DFT-r2SCAN predicts that Co substituting for Mg (site 2 of 2) in Mg2SiO4 [P-3m1] (1 in 12) has a net spin magnetization integrated over the cell of 3 μB and a max. atomic spin moment m<sub>s</sub> of 2.618 μB.

DFT-r2SCAN predicts that Hf<sub>3</sub>Ta<sub>4</sub>TiSi<sub>4</sub> [Amm2] has a formation energy from the elements of -0.69 eV atom⁻¹.

PET-OMat-S (machine-learned potential) predicts that KAlSeS [C2] has a formation energy from the elements of -1.22 eV atom⁻¹.

DFT-r2SCAN predicts that a neutral Ba-site vacancy (V<sub>Ba</sub>) in Ba<sub>2</sub>Au<sub>4</sub>In<sub>3</sub>Sb [P-4m2] (periodic cell with 30 atoms) has a mean outward displacement of first-shell atoms from the defect site of -0.019 Å and a max. displacement of host atoms of 0.258 Å.

r2SCAN+D3(BJ) gives the (110) surface of Ti4CO [I41md] (4.9 Å film) (remark: doubtful: it includes the strain energy of another functional's geometry) a surface energy per unit area of 3.09 J m⁻².

DFT-r2SCAN gives neutral interstitial C (C<sub>i</sub>) in Th<sub>7</sub>Te<sub>12</sub> [P-6] (periodic cell with 38 atoms) a max. displacement of host atoms of 0.368 Å.

DFT-r2SCAN gives a neutral Mn-site vacancy (V<sub>Mn</sub>) in MnAu<sub>5</sub>Al [P4/mmm] (periodic cell with 28 atoms) a density of states N(E) averaged over approximately E<sub>F</sub> ± 0.4 eV of 0.297 states/eV per atom, a spin polarization near the Fermi level of -2.32 %, a net spin magnetization integrated over the cell of 4.728 μB and a max. atomic spin moment m<sub>s</sub> of 4.531 μB.

DFT (LDA) predicts that the BaSnS<sub>3</sub> (001) surface [Pnma] (14.5 Å thick film) (remark: doubtful: it includes the strain energy of another functional's geometry) has a surface energy per unit area of 0.74 J m⁻².